Calculated properties

[r2SCAN+rVV10] α-cristobalite SiO2(101) with 4.9 single silanols per nm², reaction O-GaMe2* + NH3 → O-GaMe(NH2)* + CH4 (co-reactant's ligand exchange; following O-H* + GaMe3 → O-GaMe2* + CH4; the grafted Ga is bonded to one O and one OH of the surface), 1.63 nm² cell: Bader charge of the reacting O atom at the transition state = -1.54 e, Bader charge of the reacting Ga atom at the transition state = 1.64 e, Bader charge of the reacting C atom at the transition state = -0.45 e, Bader charge of the reacting N atom at the transition state = -1.22 e